Crystal, Case, Method, Remark, Result
β-Si3N4(0001) bearing 6.0 NH2 groups and 6.0 NH groups per nm², "reaction N-H* + SiH3(NSi2H6) → N-SiH2(NSi2H6)* + H2 (first ligand exchange), 1.50 nm² cell", r2SCAN+rVV10, -, length of the new Si-N bond in the product 1.70 Å
amorphous SiO2 with 4.1 OH/nm², "reaction OH* + imidazole → N2C3H3* + H2O, 1.45 nm² cell", r2SCAN+rVV10, one patch of a glass that a learned potential made; the reference surface relaxed to a lower form; the slab has a lower form, length of the new Si-N bond in the product 1.73 Å; length of the new H-O bond in the product 0.98 Å